DFT results

crystal & system & theory & remark & quadrupole coupling C_Q of ¹⁷O [MHz] \\
\hline
amorphous InGaZnO4 of low density (4.75 g/cm³) & O atom (bonded to 1 In and 2 Ga; 3.26 Å from the defect) at an O vacancy (charge +2; the missing O was bonded to 1 In, 1 Ga and 1 Zn; nearest metals Zn at 2.0 Å, In at 2.3 Å, Ga at 2.9 Å, Zn at 3.2 Å and Ga at 3.3 Å) & LAK on r²SCAN geometries & such values missed their lab check; a learned potential made the glass & 5.39 \\